| compound | symmetry | case | method | remark | result |
|---|---|---|---|---|---|
| Hf₂Ru₅Ga₂(112̄0) surface | P3m1 | - | r²SCAN | on (11−20), next to Hf and Ru | energy barrier for N₂ dissociation from the molecularly adsorbed state (r²SCAN) 1.11 eV; transition-state energy ETS for dissociative adsorption of N₂ (r²SCAN) 0.08 eV |
| Ca3Zn4 | Immm | (001) surface | r²SCAN | on (001), next to Ca and Zn | energy barrier for N₂ dissociation from the molecularly adsorbed state (r²SCAN) 1.21 eV; dissociative adsorption barrier of gas-phase N₂ (r2SCAN) 0.72 eV; E_ads(dissociated N₂, adjacent fragments, r2SCAN) -0.75 eV; transition-state energy ETS for dissociative adsorption of N₂ (r²SCAN) 0.72 eV |
| La7In3O2 | I4/mmm | (001) surface | r²SCAN | on (001), next to In and La | energy barrier for N₂ dissociation from the molecularly adsorbed state (r²SCAN) 0.49 eV; E_ads(dissociated N₂, adjacent fragments, r2SCAN) -1.68 eV |
| Li24CuZn7P4 | P3m1 | (0001) surface | r²SCAN | on the first side of (0001), next to Li | energy barrier for N₂ dissociation from the molecularly adsorbed state (r²SCAN) 1.09 eV |
| La₁₂AlGe₈Si₃(001) surface | Amm2 | - | r²SCAN | on the second side of (001), next to Al and La | energy barrier for N₂ dissociation from the molecularly adsorbed state (r²SCAN) 0.79 eV; E_ads(dissociated N₂, adjacent fragments, r2SCAN) -2.85 eV |
| Ba₇Cu₂Bi(110) surface | Cmc2₁ | - | r²SCAN | on (110), next to Ba and Cu | energy barrier for N₂ dissociation from the molecularly adsorbed state (r²SCAN) 1.58 eV; transition-state energy ETS for dissociative adsorption of N₂ (r²SCAN) -0.66 eV |
| Pr₁₂AlGe₈Si₃(001) surface | Amm2 | - | r²SCAN | on the second side of (001), next to Al and Pr | energy barrier for N₂ dissociation from the molecularly adsorbed state (r²SCAN) 0.91 eV; E_ads(dissociated N₂, adjacent fragments, r2SCAN) -1.69 eV |
| Ti3W3C5N | P63mc | (10-10) surface | r²SCAN | on (10−10), next to W | energy barrier for N₂ dissociation from the molecularly adsorbed state (r²SCAN) 0.92 eV; E_ads(dissociated N₂, adjacent fragments, r2SCAN) -2.13 eV |
| HfCoGa(112̄1) surface | P6̄2m | - | r²SCAN | on the HfCo side of (11−21), next to Co and Hf | energy barrier for N₂ dissociation from the molecularly adsorbed state (r²SCAN) 1.11 eV; transition-state energy ETS for dissociative adsorption of N₂ (r²SCAN) -0.37 eV |
| Y₄RhSe₃(010) surface | Cmmm | - | r²SCAN | on the Y2RhSe side of (010), next to Rh and Y | energy barrier for N₂ dissociation from the molecularly adsorbed state (r²SCAN) 0.60 eV; transition-state energy ETS for dissociative adsorption of N₂ (r²SCAN) -0.49 eV; E_ads(dissociated N₂, adjacent fragments, r2SCAN) -1.29 eV |
| TiAl12 | I4/m | (321) surface | r²SCAN | on (321), next to Al and Ti | energy barrier for N₂ dissociation from the molecularly adsorbed state (r²SCAN) 0.97 eV; dissociative adsorption barrier of gas-phase N₂ (r2SCAN) 0.33 eV; E_ads(dissociated N₂, adjacent fragments, r2SCAN) -2.61 eV; transition-state energy ETS for dissociative adsorption of N₂ (r²SCAN) 0.33 eV |
| La₂Ni₂Se(010) surface | Cmmm | - | r²SCAN | on (010), next to La, Ni and Se | energy barrier for N₂ dissociation from the molecularly adsorbed state (r²SCAN) 2.43 eV; dissociative adsorption barrier of gas-phase N₂ (r2SCAN) 1.52 eV; E_ads(dissociated N₂, adjacent fragments, r2SCAN) 1.06 eV; transition-state energy ETS for dissociative adsorption of N₂ (r²SCAN) 1.520 eV |